{"compound": "Si0.5Ge0.5(100)-(2×1), with one H on each dimer atom", "system": "recoil ejection of Ge from the surface, kick along the outward normal to the Ge atom, which has 3 Ge-Ge and 1 Ge-Si bonds to the surface and lies 2.66 Å below the highest atom, 1.22 nm² cell at 0 K, one trajectory after a recoil of 11.21 eV", "method": "r2SCAN molecular dynamics", "maximum force opposing ejection of the Ge atom [eV/Å]": 4.40, "vertical rise Δz of Ge at maximum force [Å]": 0.70, "exit angle relative to the surface normal as the germanium breaks free [°]": 36, "in-plane kinetic energy of Ge on leaving the surface [eV]": 0.26, "E_kin of the slab at the instant the ejected Ge clears the surface [eV]": 1.20, "maximum substrate atom displacement at the moment of Ge escape [Å]": 1.67}